Calculated properties

When Sm2ZrS5 [Pnma] (at 600 K) is calculated with r2SCAN, the grain-interior phonon thermal conductivity parallel to a at 100 nm grain size is 0.99 W/m-K, the κ<sub>L</sub> along b in a single 100 nm grain is 1.6 W/m-K and the phonon thermal conductivity in the c direction inside one 100 nm grain is 1.3 W/m-K.
We ran r2SCAN on orthorhombic YWN<sub>3</sub> [Ama2] (at 300 K) and found that its grain-interior phonon thermal conductivity parallel to a at 100 nm grain size is 6.8 W/m-K, its κ<sub>L</sub> along b in a single 100 nm grain is 2.5 W/m-K and its phonon thermal conductivity in the c direction inside one 100 nm grain is 2.3 W/m-K.
We ran r2SCAN on orthorhombic Ca<sub>3</sub>AlP<sub>3</sub> [Pnma] (at 600 K) and found that its grain-interior phonon thermal conductivity parallel to a at 100 nm grain size is 1.1 W/m-K, its κ<sub>L</sub> along b in a single 100 nm grain is 2.4 W/m-K and its phonon thermal conductivity in the c direction inside one 100 nm grain is 1.2 W/m-K.
When rhombohedral CdAl<sub>4</sub>Sb<sub>4</sub>S [R3m] (at 300 K) is calculated with r²SCAN+rVV10, the grain-interior phonon thermal conductivity parallel to a at 100 nm grain size is 7.9 W/m-K, the κ<sub>L</sub> along b in a single 100 nm grain is 7.9 W/m-K and the phonon thermal conductivity in the c direction inside one 100 nm grain is 2.4 W/m-K.
We ran r²SCAN+U on tetragonal MgInCrO<sub>4</sub> [P4<sub>1</sub>22] (at 300 K) and found that its grain-interior phonon thermal conductivity parallel to a at 100 nm grain size is 10 W/m-K, its κ<sub>L</sub> along b in a single 100 nm grain is 10 W/m-K and its phonon thermal conductivity in the c direction inside one 100 nm grain is 11 W/m-K.
We ran r²SCAN+U on HfVO4 [P2/c] (at 600 K) and found that its grain-interior phonon thermal conductivity parallel to a at 100 nm grain size is 3.5 W/m-K, its κ<sub>L</sub> along b in a single 100 nm grain is 2.9 W/m-K and its phonon thermal conductivity in the c direction inside one 100 nm grain is 3.9 W/m-K.
When monoclinic Hf<sub>2</sub>Te [C2/m] (at 600 K) is calculated with r2SCAN (remark: metallic, and in good metals electrons carry most of the heat; by r2SCAN, their part is 6.3 W/(m K) at 300 K; the lattice part leaves out scattering by electrons, so may be too high), the grain-interior phonon thermal conductivity parallel to a at 100 nm grain size is 1.1 W/m-K, the κ<sub>L</sub> along b in a single 100 nm grain is 1.7 W/m-K and the phonon thermal conductivity in the c direction inside one 100 nm grain is 1.2 W/m-K.
We ran r2SCAN on tetragonal CsNa<sub>3</sub>Li<sub>12</sub>Ge<sub>4</sub>O<sub>16</sub> [I4/m] (at 300 K) and found that its grain-interior phonon thermal conductivity parallel to a at 100 nm grain size is 1.1 W/m-K, its κ<sub>L</sub> along b in a single 100 nm grain is 1.1 W/m-K and its phonon thermal conductivity in the c direction inside one 100 nm grain is 1.5 W/m-K.
When trigonal SrVSeO<sub>6</sub> [P-31c] (at 600 K) is calculated with r2SCAN, the grain-interior phonon thermal conductivity parallel to a at 100 nm grain size is 2.6 W/m-K, the κ<sub>L</sub> along b in a single 100 nm grain is 2.6 W/m-K and the phonon thermal conductivity in the c direction inside one 100 nm grain is 1.4 W/m-K.
We ran r²SCAN+rVV10 on monoclinic MnAsSe<sub>4</sub> [C2/m] (at 300 K) (remark: metallic, and in good metals electrons carry most of the heat; the lattice part leaves out scattering by electrons, so may be too high) and found that its grain-interior phonon thermal conductivity parallel to a at 100 nm grain size is 0.92 W/m-K, its κ<sub>L</sub> along b in a single 100 nm grain is 9.1 W/m-K and its phonon thermal conductivity in the c direction inside one 100 nm grain is 8.7 W/m-K.
We ran r2SCAN on tetragonal Al<sub>2</sub>SiSe [I-42d] (at 300 K) and found that its grain-interior phonon thermal conductivity parallel to a at 100 nm grain size is 8.8 W/m-K, its κ<sub>L</sub> along b in a single 100 nm grain is 8.8 W/m-K and its phonon thermal conductivity in the c direction inside one 100 nm grain is 7.8 W/m-K.
When monoclinic Na<sub>3</sub>NbO<sub>4</sub> [C2/m] (at 300 K) is calculated with r2SCAN, the grain-interior phonon thermal conductivity parallel to a at 100 nm grain size is 1.8 W/m-K, the κ<sub>L</sub> along b in a single 100 nm grain is 1.5 W/m-K and the phonon thermal conductivity in the c direction inside one 100 nm grain is 1.8 W/m-K.
We ran r²SCAN+U on rhombohedral BiFeIn<sub>2</sub>O<sub>6</sub> [R3] (at 600 K) and found that its grain-interior phonon thermal conductivity parallel to a at 100 nm grain size is 1.9 W/m-K, its κ<sub>L</sub> along b in a single 100 nm grain is 1.9 W/m-K and its phonon thermal conductivity in the c direction inside one 100 nm grain is 1.8 W/m-K.
We ran r²SCAN+rVV10 on orthorhombic MgHg<sub>2</sub>Te<sub>3</sub> [Cmc2<sub>1</sub>] (at 300 K) and found that its grain-interior phonon thermal conductivity parallel to a at 100 nm grain size is 0.28 W/m-K, its κ<sub>L</sub> along b in a single 100 nm grain is 0.30 W/m-K and its phonon thermal conductivity in the c direction inside one 100 nm grain is 0.39 W/m-K.
When CaIn2SnTe4 [P2/m] (at 300 K) is calculated with r²SCAN+rVV10 (remark: metallic, and in good metals electrons carry most of the heat; the lattice part leaves out scattering by electrons, so may be too high), the grain-interior phonon thermal conductivity parallel to a at 100 nm grain size is 1.2 W/m-K, the κ<sub>L</sub> along b in a single 100 nm grain is 1.2 W/m-K and the phonon thermal conductivity in the c direction inside one 100 nm grain is 1.3 W/m-K.
When AgGaSiSe4 [I-4] (at 300 K) is calculated with r²SCAN+rVV10, the grain-interior phonon thermal conductivity parallel to a at 100 nm grain size is 1.3 W/m-K, the κ<sub>L</sub> along b in a single 100 nm grain is 1.3 W/m-K and the phonon thermal conductivity in the c direction inside one 100 nm grain is 1.4 W/m-K.